DFT results

In experiments on unstrained Au (Fm-3m), the plasma energy is 9.01 eV (unscreened Drude value) and the plasma energy is 9.03 eV. We ran r²SCAN on gold (Au) ([111] axis strained uniaxially by +1.5%) and found that its near-Fermi-level density of states (DOS, window half-width ≈ 0.2 eV) is 0.271 states/eV per atom, its mean Fermi velocity ⟨v$_{F}$⟩ is 14.25 10⁵ m/s, its direction-averaged Drude plasma frequency is 9.163 eV, its in-plane Drude plasma frequency is 9.189 eV, its bare c-axis plasma frequency ω$_{p}$,c is 9.109 eV and its ⟨ρλ⟩ (orientational average) is 8.491 10⁻¹⁶ Ω m².

We ran r²SCAN on Cd2 P3 Sb1 Sn2 (space group #5) and found that its average distance d$_{avg}$ from P to the 4 nearest atoms is 2.569 angstrom.